Simulation summary

KMnCl3 (space group Pm-3m) by DD-r²SCANH => total magnetic moment per atom 0.00 μB per atom
ZrFeS2 (space group Pmma) by HSE06 hybrid DFT (remark: not the ground state) => total magnetic moment per atom 0.76 μB per atom